Simulation summary

1. RbYMo2O8 (rubidium yttrium molybdenum oxide) (space group P-3m1, trigonal): r²SCAN electrons per atom (filled shells, O 2p) 4.8, band centre from the valence band top (filled shells, O 2p) -1.52 eV
2. Sc-Pt compound Sc6Pt5 (space group Immm, orthorhombic): r²SCAN permittivity at 633 nm (ε1) -6.1, permittivity at 633 nm (ε2) 8.4